{"compound": "hexagonal SbVP2Cl2", "space_group": "No. 187", "system": "on the lattice of SbVP2Br2", "method": "LDA", "DOS within ~0.2 eV of EF [states/eV per atom]": 0.551, "max. atomic spin moment ms [μ_B]": 0.001}
{"compound": "BiSbSe3", "system": "sheet, +2% biaxial strain in its plane", "method": "GGA-PBEsol", "remark": "without LO-TO splitting", "highest-frequency Γ mode without LO–TO splitting [cm-1]": 190}